{"compound": "Eu2(CN2)F2", "space_group": "P-3m1", "method": "r²SCAN + spin-orbit coupling", "spin part of the magnetisation [T]": 1.41}
{"compound": "Fr2NaGdI6", "space_group": "Fm-3m", "method": "r²SCAN + spin-orbit coupling", "spin part of the magnetisation [T]": 0.18}
{"compound": "Ni9Se8", "space_group": "Fm-3m", "method": "r²SCAN + spin-orbit coupling", "spin part of the magnetisation [T]": 0.16}
{"compound": "TaMnNi4", "space_group": "F-43m", "method": "r²SCAN + spin-orbit coupling", "spin part of the magnetisation [T]": 0.73}
{"compound": "FeRhPdCu", "space_group": "F-43m", "method": "r²SCAN + spin-orbit coupling", "spin part of the magnetisation [T]": 0.96}
{"compound": "Ni", "method": "r²SCAN + spin-orbit coupling", "spin part of the magnetisation [T]": 0.79, "experimental value": "saturation magnetisation = 0.609 T (300 K)"}
{"compound": "Y2CoIn", "space_group": "P4/mmm", "method": "r²SCAN + spin-orbit coupling", "spin part of the magnetisation [T]": 0.12}
{"compound": "Th3Co3Sb4", "space_group": "I-43d", "method": "r²SCAN + spin-orbit coupling", "spin part of the magnetisation [T]": 0.16}
{"compound": "Mn2Fe3Zn", "space_group": "P4/mmm", "method": "r²SCAN + spin-orbit coupling", "spin part of the magnetisation [T]": 0.41}
{"compound": "AgMn2S4", "space_group": "Fd-3m", "method": "r²SCAN + spin-orbit coupling", "spin part of the magnetisation [T]": 0.61}
{"compound": "Fe13Ge3", "space_group": "Pm-3m", "method": "r²SCAN + spin-orbit coupling", "spin part of the magnetisation [T]": 2.03}
{"compound": "HfZrFe4", "space_group": "F-43m", "method": "r²SCAN + spin-orbit coupling", "spin part of the magnetisation [T]": 0.96}
{"compound": "KVBrCl4", "space_group": "C2/m", "method": "r²SCAN + spin-orbit coupling", "spin part of the magnetisation [T]": 0.06}
{"compound": "ScFe3Ge2", "space_group": "P6_3/mmc", "method": "r²SCAN + spin-orbit coupling", "spin part of the magnetisation [T]": 0.87}
{"compound": "TiFe2Co", "space_group": "F-43m", "method": "r²SCAN + spin-orbit coupling", "spin part of the magnetisation [T]": 1.20}
{"compound": "Mn4AuS8", "space_group": "F-43m", "method": "r²SCAN + spin-orbit coupling", "spin part of the magnetisation [T]": 0.62}